First-principles data

compound  system  functional  remark  shortest Pb-Se distance (Pb with 5 neighbors) [Å]  longest Pb-Se distance (Pb with 5 neighbors) [Å]  shortest Sn-Se distance (Sn with 5 neighbors) [Å]  longest Sn-Se distance (Sn with 5 neighbors) [Å]
an SnS-type monolayer of PbSnSe2 (Sn and Se above, Pb and Se below)  uniform polarization reversal at fixed lattice, at the transition state  r2SCAN+rVV10  not checked against measurements  2.76  3.13  2.70  3.25